Calculated properties

compound  space group  method  bulk modulus B [GPa]
intermetallic Hf₃CuBe₅  P6̄2m, no. 189  r²SCAN  134
RbIn₃Ta₃WO₁₂  R3̄m, no. 166  r²SCAN  145
calcium hafnium oxide Ca₂Hf₇O₁₆  R3̄, no. 148  r²SCAN  195
Ca₂OSe  Pmmn, no. 59  r²SCAN  67
WSiP₃  P3̄m1, no. 164  r²SCAN  47
Sc3Ni2Si2I  P63/mmc  r²SCAN  76
cobalt nickel germanide CoNi₃Ge₄  Pmn2₁, no. 31  r²SCAN  158
Ti3VReNiO  I41md  r²SCAN  207